Computed values

r²SCAN predicts that AcMn₂P₂ (space group No. 139) has a largest atomic moment of 3.55 μB, a magnetisation of 0.00 T, a size of the spin polarisation at Fermi level of 0.00 % and a lead of parallel spins over the best other order of -302 meV per magnetic atom. r²SCAN gives the LiMnAl₂(111) surface (space group No. 225) a work function of 3.62 eV. r²SCAN+U predicts that Pb₂Fe₂O₅ (space group No. 46) has a density of 7.83 g/cm³. In experiments on Pb2Fe2O5 (tetragonal), the density is 8.18 g/cm³. r²SCAN gives GdIrO₃ (space group No. 44) a volume of 12.9 Å³ per atom. r²SCAN+U+rVV10 gives MnSnVO₆ (space group No. 60) a calculated band gap of 1.15 eV. r²SCAN predicts that LaPdSb (space group No. 186) has a calculated band gap of 0.00 eV. r²SCAN+U+rVV10 predicts that BiCoMn₂O₆ (space group No. 14) (remark: the magnetic order is undecided) has a largest atomic moment of 3.32 μB, a magnetisation of 0.43 T, a size of the spin polarisation at Fermi level of 100 % and a lead of parallel spins over the best other order of -17 meV per magnetic atom. the learned potential PET-MAD, at its own relaxed structure and not DFT's gives La₂MgTe₄ (space group No. 227) a volume in a learned potential, at its own relaxed structure of 39.23 Å³ per atom, a formation energy in a learned potential, at its own relaxed structures of -1.590 eV per atom and an energy above rivals in a learned potential, at its own relaxed structures of 83 meV per atom. r²SCAN+U gives LiFeP₂O₇ (space group No. 2) a density of 3.84 g/cm³ and an energy above competing phases of 221 meV/atom. r²SCAN predicts that BaMg2Te3 (space group Immm) has a density of 4.72 g/cm³, an energy above competing phases of 87 meV/atom and a cohesive energy of 3.37 eV/atom. r²SCAN predicts that CaAg4O3 (space group P1) has a volume of 15.9 Å³ per atom. r²SCAN predicts that Zr₆SnSi₂ (space group No. 140) has a density of 6.49 g/cm³, an energy above competing phases of 47 meV/atom, a cohesive energy of 5.90 eV/atom and a states at Fermi level of 0.47 per eV per atom.